| crystal | symmetry | system | method | remark | minimum eigenvalue of ΔPij = Pij(saddle) − ⟨Pij(ground state)⟩, averaged over orientations, P being the elastic dipole tensor (positive for expansion) [eV] | second-largest eigenvalue of the migration dipole tensor P_sad − ⟨Pgs⟩, ground state averaged over its orientations, positive sign for dilation [eV] | largest principal value of the saddle-point elastic dipole tensor relative to the orientationally averaged ground-state dipole tensor (positive for lattice expansion) [eV] |
|---|---|---|---|---|---|---|---|
| ferroelectric orthorhombic hafnium oxide | - | diffusion of interstitial Si, path: the lowest for long-range travel along one line, charge 0 | r²SCAN | a rival form or path lies close; not checked against measurements | 6.1 | 13.8 | 22.6 |
| 3C-silicon carbide | F-43m | diffusion of interstitial Na, path: the lowest for long-range travel, charge +1 | HSE | not checked against measurements | -15.1 | 9.5 | 9.5 |
| α-alumina | R-3c | diffusion of interstitial Si, path: the lowest for long-range travel, charge +4 | HSE | depends on the cell's size; a rival form or path lies close; not checked against measurements | 1.3 | 9.7 | 17.3 |
| bixbyite indium oxide | - | In-vacancy-assisted migration of In-site Hf, path: the lowest for long-range travel, charge -2 | GGA-PBEsol | not checked against measurements | -12.0 | 0.4 | 3.9 |
| wurtzite AlN | P63mc | C migration by the interstitial mechanism, path: the lowest for long-range travel within one plane, charge +2 | r²SCAN | a rival form or path lies close; not checked against measurements | -14.3 | -2.2 | 0.3 |